According to LAK on r2SCAN geometries, an O atom (bonded to 1 In, 1 Ga and 1 Zn at 1.85 to 2.16 Å) in amorphous InGaZnO4 of low density (5.24 g/cm³) (defect-free, quenched sample 7) (remark: such values missed their lab check; a learned potential made the glass) has a NQCC C_Q for ¹⁷O of 4.79 MHz.